Simulation summary

r2SCAN run on orthorhombic CsBiMn4Te3 (cesium bismuth manganese telluride) (No. 38), (113) surface plane finished: surface energy γ = 0.31 J m⁻²
r2SCAN run on rhombohedral Fe3Co3Si2 (iron cobalt silicide) (No. 160) finished: shear modulus = 126 GPa, elastic modulus = 321 GPa
r²SCAN+rVV10 run on monoclinic MoTcBr7 (molybdenum technetium bromide) (No. 13) finished: magnetic moment per atom = 0.00 μB/atom
r2SCAN run on orthorhombic Ca-Cr-Sn compound CaCr6Sn (No. 63) finished: theoretical minimum direct energy gap = 0.20 eV
r²SCAN+U run on hexagonal Cu5V2O9 (copper vanadium oxide) (No. 187) (remark: the magnetic order is undecided) finished: maximum local moment m_max = 0.64 μ_B, magnetisation μ_0M = 0.00 T, energetic preference for ferromagnetism over the lowest-lying alternative ordering = -23 meV per magnetic atom
r²SCAN+rVV10 run on orthorhombic In2Ge3Sb2 (No. 44) finished: volume per atom = 29.2 Å3/atom
r2SCAN run on monoclinic Zr12Nb3Ni15In10Bi5 (No. 5), (20-1) surface plane, no spin finished: surface energy γ = 1.82 J m⁻²
r²SCAN+rVV10 run on tetragonal CdZnGe2As4 (No. 121), (211) surface plane finished: surface energy γ = 0.71 J m⁻²
r²SCAN+U+rVV10 run on monoclinic CrVF8 (chromium vanadium fluoride) (No. 12) finished: heat of formation = -2.87 eV per atom
r2SCAN run on Sr4O3 (I-43m) finished: heat of formation = -2.44 eV per atom
r2SCAN run on monoclinic AgCuPdO2 (silver copper palladium oxide) (No. 12) finished: magnetic moment per atom = 0.00 μB/atom
r2SCAN run on tetragonal Lu-Ta-Ru-Sn compound LuTaRu4Sn2 (No. 123), (112) surface plane finished: electron work function = 4.44 eV
r²SCAN+rVV10 run on rhombohedral CuCr2S3Br (No. 166), (10-14) surface plane finished: surface energy γ = 1.05 J m⁻²
r²SCAN+U run on NaCu2O2 (Pnma) finished: magnetic moment per atom = 0.00 μB/atom
r2SCAN run on tetragonal AgCuAl2S4 (silver copper aluminum sulfide) (No. 82), (102) surface plane finished: surface energy γ = 0.64 J m⁻²
r²SCAN+rVV10 run on monoclinic La2SnO4 (lanthanum tin oxide) (No. 15) finished: mass per unit volume = 6.17 g/cm3, energy above the lowest-energy combination of other phases = 49 meV atom⁻¹, cohesive energy per atom = 6.42 eV per atom
r²SCAN+rVV10 run on trigonal Cu2VS2 (copper vanadium sulfide) (No. 164) finished: magnetic moment per atom = 0.00 μB/atom
HSEsol run on defect chalcopyrite cadmium gallium telluride finished: magnetic moment per atom = 0.00 μB/atom
r2SCAN run on orthorhombic BaSrYCu4O8 (No. 38) finished: maximum local moment m_max = 0.47 μ_B, magnetisation μ_0M = 0.00 T, magnitude of the spin polarization at the Fermi level = 0.00 %, energetic preference for ferromagnetism over the lowest-lying alternative ordering = -37 meV per magnetic atom
r2SCAN run on monoclinic CaAuGaO4 (calcium gold gallium oxide) (No. 15) finished: mass per unit volume = 6.67 g/cm3, energy above the lowest-energy combination of other phases = 34 meV atom⁻¹, cohesive energy per atom = 4.63 eV per atom
r²SCAN+rVV10 run on tetragonal Ta2Ni4Ir3Se (tantalum nickel iridium selenide) (No. 139) finished: volume per atom = 14.4 Å3/atom
r2SCAN run on Ta2Co3Ni (R-3m) finished: shear modulus = 98 GPa, elastic modulus = 256 GPa
HSE06 run on orthorhombic MgMoO3 (magnesium molybdenum oxide) (No. 62) finished: mean altermagnetic spin-splitting energy calculated with the HSE06 hybrid functional = 0.007 eV
r²SCAN+rVV10 run on orthorhombic GaSiAsO5 (No. 63) finished: volume per atom = 17.3 Å3/atom